| formula | space group | theory | formation energy [eV per atom] |
|---|---|---|---|
| FeTlF3 | Cmmm | r2SCAN+U | -2.31 |
| hexagonal RuZrAs | - | r2SCAN+rVV10 | -0.96 |
| VNa2F6 | P-31m | r2SCAN+U | -3.08 |
| Ni3NbTa2B3 | Amm2 | GGA-PBE | -0.56 |
| BiSnAsTe | R3m | r2SCAN+rVV10 | -0.16 |
| ScNdRb2Se4 | R3m | r2SCAN+rVV10 | -1.91 |
| SiB2O5 | I-4 | GGA-PBE | -2.50 |
| MnNbI6 | Pnnm | r2SCAN+U+rVV10 | -0.65 |
| SrEuTh2P4 | I-4m2 | r2SCAN meta-GGA | -1.63 |
| CrCs2F4 | P21/c | r2SCAN+U+rVV10 | -2.87 |
| AlSc2 | I4/mmm | r2SCAN meta-GGA | -0.32 |
| TiCrP2N6 | C2/c | r2SCAN meta-GGA | -0.76 |
| FeLu2S4 | I41/amd | r2SCAN meta-GGA | -1.77 |
| CuCrO4 | Cmcm | GGA-PBE | -1.32 |
| TlBS3 | P21/c | r2SCAN meta-GGA | -0.45 |
| defect chalcopyrite Ga2MnSe4 | - | r2SCAN meta-GGA | -0.79 |